Simulation summary

Formula	Space group	System	Theory	Remark	ΔHf [eV atom⁻¹]	experiment
Ni-Cu-Sn-Bi compound NiCuSnBi	Pmm2, #25	-	DFT-PBEsol	doubtful: it includes the strain energy of another functional's geometry	-0.06	-
SnZnS2	P4/mmm	-	DFT (LDA)	-	-0.47	-
Ba2ZnSb2 (barium zinc antimonide)	Ibam, #72	-	PET-MAD-S 1.6+D3(BJ) (machine-learned potential)	-	-1.10	-
Ag-Ni-Sn compound Ag5NiSn2	Pmm2, #25	-	revPBE	doubtful: it includes the strain energy of another functional's geometry	0.04	-
ZrSiS4	R-3m, #166	-	MACE-MPA-0 (machine-learned potential)	doubtful: it relaxed to a cell whose proportions differ from the given one's by over 8%	-0.55	-
Ga7NSb6	R3m, #160	-	DFT-r2SCAN	-	-0.05	-
Cs2Au2Br5I	Fmm2, #42	-	DFT-PBE	-	-0.97	-
Pt3Se2Te4	C2/m, #12	ordered C2/m structure with 44% unlike-atom pairs	PBE+D3(BJ)	-	-0.38	-
La8O8STe3	P4/mmm, #123	-	MACE-MPA-0 (machine-learned potential)	-	-3.16	-
CaPdCl6 (calcium palladium chloride)	R-3, #148	-	RPBE	-	-1.24	-
SnSiO4	P-3m1, #164	-	MACE-MPA-0 (machine-learned potential)	-	-2.01	-
ideal beta-cristobalite silicon(IV) oxide	-	-	DFT-PBEsol	-	-2.85	formation enthalpy = -209.3 kcal/mol (β-cristobalite, 298 K)
Al6N5Sb	P3m1, #156	-	SevenNet-0 (machine-learned potential)	-	-1.10	-
NiSi	Fm-3m	-	DFT-PBE	doubtful: it includes the strain energy of another functional's geometry	0.03	NiSi (Pnma): formation enthalpy = -85.9 kJ/mol
Co-Hf compound CoHf2	Fm-3m, #225	-	DFT-PBEsol	-	-0.08	-
magnesium metasilicate (MgSiO3)	C2/m, #12	-	DFT-PBEsol	-	-2.73	MgSiO3 (orthoenstatite, Pbca): formation enthalpy = -1546 kJ/mol (298 K)
Y-Pt compound YPt5	P6/mmm, #191	-	SevenNet-0 (machine-learned potential)	-	-0.67	-
ZrS2	P-3m1	-	PET-OMat-S (machine-learned potential)	doubtful: it includes the strain energy of another functional's geometry	-1.54	formation enthalpy = -135.3 kcal/mol (298 K)
SrGd2Pd6P6 (strontium gadolinium palladium phosphide)	Immm, #71	-	PBE+U	-	-0.91	-
InGaAl2O6 (indium gallium aluminum oxide)	R3, #146	-	DFT-PBEsol	doubtful: it includes the strain energy of another functional's geometry	-2.40	-
rocksalt magnesium telluride	-	initially in the B1 phase	PBE+D3	-	-0.86	MgTe (wurtzite (B4), P63mc): formation enthalpy = -1.08 eV/atom (298 K)
WMoSe2S2	P3m1, #156	-	PET-MAD-S 1.6 (machine-learned potential)	doubtful: it includes the strain energy of another functional's geometry	-0.80	-
AuScBr4 (gold scandium bromide)	C2/m, #12	-	PET-OMat-S+D3(BJ) (machine-learned potential)	-	-1.29	-
CaAl2ZrO6	R32	-	SevenNet-0 (machine-learned potential)	-	-3.07	-
BiSbTe3	Cm, #8	-	PET-OMAD-S (machine-learned potential)	doubtful: it includes the strain energy of another functional's geometry	-0.12	-
WSiO4	F-43m, #216	-	DFT (LDA)	doubtful: it includes the strain energy of another functional's geometry	-1.98	-
Zr2CN	R-3m, #166	-	PET-MAD-S 1.6 (machine-learned potential)	-	-1.59	-
YAl5N6 (yttrium aluminum nitride)	P-3m1, #164	-	PET-OMat-S+D3(BJ) (machine-learned potential)	-	-1.36	-
Pb4SSe2Te	R3m, #160	-	LAK	doubtful: it includes the strain energy of another functional's geometry	-0.66	-
Ga-Pt compound Ga2Pt	P4/mmm, #123	-	DFT-PBE	-	-0.30	-
tantalum monosulfide (TaS)	Pnma, #62	-	revPBE	doubtful: it includes the strain energy of another functional's geometry	-0.62	-
ScAlP2 (scandium aluminum phosphide)	P4/mmm, #123	-	DFT-r2SCAN	-	-0.94	-